Calculated properties

the silylation channel of the gas-phase IrCl3 + SiHCl3 reaction leading to Ir(SiCl3)Cl2 + HCl was studied in transition-state theory with Eckart tunneling on r²SCAN-D4//ωB97X-D3(BJ) (remark: not checked against measurements; overstated, as the saddle lies below the reactants; strong spin-orbit coupling is left out), where its log₁₀ of the rate coefficient in cm³ molecule⁻¹ s⁻¹ at 100 °C in the high-pressure limit equals -9.6, its log₁₀ of the rate coefficient in cm³ molecule⁻¹ s⁻¹ at 200 °C in the high-pressure limit equals -9.6, its log₁₀ of the rate coefficient in cm³ molecule⁻¹ s⁻¹ at 300 °C in the high-pressure limit equals -9.7 and its log₁₀ of the rate coefficient in cm³ molecule⁻¹ s⁻¹ at 400 °C in the high-pressure limit equals -10.2.
Within rev-vdW-DF2//r²SCAN+rVV10, the reaction O-Cu(acac)* + HCOOH → O-Cu(O2CH)* + Hacac (co-reactant's ligand exchange; following O-H* + Cu(acac)2 → O-Cu(acac)* + Hacac; the grafted Cu is bonded to one O of the surface) on α-cristobalite SiO2(101) terminated by 4.9 non-geminal single silanol groups per nm² (in-plane supercell area 1.63 nm²) (remark: not checked against measurements) is found to have an adsorption energy before reaction (negative if bound) of -0.88 eV, a reaction energy after desorption of the gaseous product, relative to the separated reactants of 0.94 eV, a best-site reaction energy including product desorption, from separated reactants to separated products (best of the sites found) of 0.57 eV, a reaction energy ΔE, separated reactants → adsorbed products (before desorption) of 0.06 eV and a desorption energy E_des (gaseous product) of 0.88 eV.
Y on Al's site next to interstitial O in α-Al2O3 (R-3c) (charge -1, spin 1/2, about C1 symmetry) was studied in DFT-HSE06 (remark: this charge is never the stable one), where its sum of Al atomic spin populations equals -0.02 electrons, its sum of O atomic spin populations equals 1.01 electrons and its sum of Y atomic spin populations equals 0.01 electrons.
The band of the symmetric Ir-N stretch of N bonded to two C and two Ir (mixed with the motion of the slab's own bonds; one mode per cell) at the reacting site before the step NMe2* + H* → HNMe2 (earlier: HNMe2 dissociates at a bond to H) on adsorbate-free Ir(111) (1.0 nm² per periodic cell) was studied in r²SCAN+rVV10 (remark: not checked against measurements), where its surface-normal component of the infrared intensity per cell equals 0.9 km/mol.
Within DFT-HSE06, a N dopant on an O site paired with a N dopant on an O site in rutile SnO2 (charge -1, spin 1/2, about Cs symmetry, nucleus: O with 3 Sn at 2.06 to 2.07 Å, 2.95 Å from the atom with the most spin, mean of 2 alike) is found to have a ¹⁷O principal hyperfine coupling constant (smallest in magnitude) of -0.16 MHz, an oxygen-17 hyperfine interaction tensor eigenvalue with the middle absolute value of -0.41 MHz, a ¹⁷O A-tensor eigenvalue of largest magnitude of -7.29 MHz and an A_iso^core(¹⁷O) of 1.54 MHz.
Within HSE06 on r²SCAN geometries, an O atom (bonded to 1 Ga and 3 Zn; 2.80 Å from the defect) at an O vacancy (charge 0; the missing O was bonded to 1 Ga and 2 Zn; nearest metals Zn at 1.6 Å, Zn at 1.6 Å, Ga at 2.4 Å, Zn at 2.7 Å and Zn at 2.8 Å) in amorphous gallium zinc oxide with an atomic Ga:Zn ratio of 1:5 (remark: such values missed their lab check; a learned potential made the glass) is found to have a ¹⁷O QCC (C_Q) of -2.93 MHz.
The band of the antisymmetric Mo-O stretch of O bonded to Mo (one mode per cell) at the reacting site after the step O-H* + MoO2Cl2 → O-MoO2Cl* + HCl on TiN(111), with a full layer of O in the places of the next N, and H on one O in three (0.9 nm² cell) was studied in rev-vdW-DF2 (remark: not checked against measurements; an idealized termination; the product may have lower forms), where its surface-normal component of the infrared intensity per cell equals 0.4 km/mol.
the aqueous cleavage of the Si-C bond of Si(OH)3-C6H5 (a cluster model of a low-k film, as made or after a plasma) by water (adduct-free direct route in pure H₂O, 3 explicit waters in addition to the reactants) was studied in ωB97M-V/SMD//B3LYP-D4 (remark: this method missed its lab check), where its G_rel of the reactant complex (RC) at 25 °C, with the infinitely separated reactants set to zero equals 7.0 kJ/mol, its ΔGTS relative to separated reactants, Si-O formation, Si-C rupture and transfer of 4 H, 25 °C equals 165.6 kJ/mol and its Gibbs free energy change from the separated reactants to the product complex at 25 °C equals -82.7 kJ/mol.